Simulation summary

[scalar-relativistic r²SCAN] an isolated pair of neutral Fe and Se atoms, lowest electronic state found, positive if the Se end is positive: dipole moment function μ(R) at R = 0.25 Å = -0.10 D, dipole moment function μ(R) at R = 0.3 Å = 1.07 D, dipole moment function μ(R) at R = 0.35 Å = 0.70 D, dipole moment function μ(R) at R = 0.4 Å = 0.78 D, dipole moment function μ(R) at R = 0.45 Å = 3.08 D, dipole moment function μ(R) at R = 0.5 Å = 4.34 D
[r2SCAN] Sb_Zr in a-Zr61Ni39, averaged over sites (remark: not checked against measurements; a learned potential made the glass; only 2 sites gave a value): ΔE_sub, reference: bulk Sb, bulk Zr = -0.87 eV
[HSE06] YPd in Cmcm, #63 (remark: not checked against measurements): total Fermi surface area, summed over both spins = 24.2 Å⁻², mean Fermi velocity v_F = 6.64 ×10⁵ m/s, Fermi-level DOS per atom = 0.548 states/(eV atom)
[rev-vdW-DF2] CH3CCHCCH2 adsorbed on Sc/Si-terminated ScSi(010) (axes c < a < b) (remark: this method missed its lab check): formation energy with CH4(g) and H2(g) as reference states = 4.78 eV
[r²SCAN+rVV10] perovskite SrHfO3 with 1 Mg for Sr in 8 formula units, stress-free, space group Pm, pseudocubic axes a ≤ b ≤ c (remark: not checked against measurements; includes local shifts around the defects): average Hf polar off-centering along a = 0.025 Å, mean polar off-centring of hafnium along the b axis = 0.049 Å, avg. Hf polar shift ∥ c = 0.000 Å, ionic polarisation (point-charge model, formal valences) = 13.2 μC/cm2
[r²SCAN+rVV10] α-cristobalite SiO2(101) with 4.9 Si-CH3 per nm², etch step (*O)3Si(CH3) + HF(g) → (*O)3SiF + CH4(g) (HF replacing CH3), 1.63 nm² cell: Bader charge of the reacting Si at the TS = 3.31 e, Bader charge of the reacting C at the TS = -0.67 e, Bader charge of the reacting F at the TS = -0.79 e, Bader charge of the reacting H at the TS = 0.47 e
[r2SCAN] α-Al2O3 in R-3c, N on O's site next to N on O's site, charge 0, C1 symmetry, atom: the other of the defect's two N, with 1 N and 3 Al as neighbours: ω_E (stiffest axis, all other atoms clamped) = 783 cm⁻¹, single-atom vibrational frequency along the axis of intermediate stiffness with all other atoms frozen = 672 cm⁻¹, single-atom vibrational frequency in the softest direction with all other atoms frozen = 457 cm⁻¹
[rev-vdW-DF2] COH(a) → CO(a) + H(a) on the (110) face of CsCl-prototype RuSi terminated by both Ru and Si (remark: not checked against measurements): reaction energy E_rxn, non-interacting separate adsorbates = -1.25 eV